Computed values

At the a test of r2SCAN+U+rVV10's magnetic order (no splitting calculated) level, CrCo2Br6 (Pc, #7) shows an average altermagnetic spin splitting (HSE06) of 0.000 eV.

At the a study of an altermagnet's splitting in HSE06 (with r2SCAN's k-mesh correction) level, FeCaOSe (Cmc21, #36) (remark: from a coarse k-mesh) shows an average altermagnetic spin splitting (HSE06) of 0.023 eV.

At the a study of an altermagnet's splitting in HSE06 (with r2SCAN's k-mesh correction) level, MnLi2O2 (Fdd2, #43) (remark: from a coarse k-mesh) shows an average altermagnetic spin splitting (HSE06) of 0.036 eV.

At the a test of r2SCAN's magnetic order (no splitting calculated) level, Cu3SmPb2Sr2O8 (P4/mmm, #123) shows an average altermagnetic spin splitting (HSE06) of 0.000 eV.